Within DFT (PBE), Cs2PbSnBr6 (space group P4/mmm) (+1.2% uniaxial strain along [100]) is found to have a cell volume per atom of 42.6 Å³ per atom.
A 2D form of Cr₂Te₂P was studied in DFT (r2SCAN) (remark: not the ground state), where its avg. NN distance rNN equals 2.573 Å, its vertical height h between the lowest and highest atoms equals 5.983 Å, its unit-cell edge length a equals 3.663 Å and its ⟨dNN⟩ (Cr site, 6-fold coordination) equals 2.595 Å.